orthorhombic Bi2CrO6 [Aea2]
functional: DFT-r2SCAN
vibrational free energy at 50 K: 60 meV per atom
vibrational free energy at 100 K: 56 meV per atom
vibrational free energy at 200 K: 41 meV per atom
vibrational free energy at 298 K: 18 meV per atom
vibrational free energy at 600 K: -90 meV per atom
vibrational free energy at 1000 K: -288 meV per atom

BaGe [Cmcm]
functional: DFT-r2SCAN
vibrational free energy at 50 K: 17 meV per atom
vibrational free energy at 100 K: 10 meV per atom
vibrational free energy at 200 K: -20 meV per atom
vibrational free energy at 298 K: -61 meV per atom
vibrational free energy at 600 K: -233 meV per atom
vibrational free energy at 1000 K: -520 meV per atom

cubic Rb2MnCl6 [Fm-3m]
functional: r2SCAN+U+rVV10
vibrational free energy at 50 K: 28 meV per atom
vibrational free energy at 100 K: 23 meV per atom
vibrational free energy at 200 K: 0.0 meV per atom
vibrational free energy at 298 K: -34 meV per atom
vibrational free energy at 600 K: -181 meV per atom
vibrational free energy at 1000 K: -435 meV per atom

monoclinic Ca2P2S6 [P21/c]
functional: DFT-r2SCAN
vibrational free energy at 50 K: 47 meV per atom
vibrational free energy at 100 K: 45 meV per atom
vibrational free energy at 200 K: 30 meV per atom
vibrational free energy at 298 K: 7 meV per atom
vibrational free energy at 600 K: -105 meV per atom
vibrational free energy at 1000 K: -312 meV per atom